## Mg6CuZn (I4/mmm, No. 139), (100)-oriented surface, film 4.4 angstroms in thickness
HSE06 hybrid DFT results
remark: doubtful: it includes the strain energy of another functional's geometry
specific surface energy: 0.77 J/m^2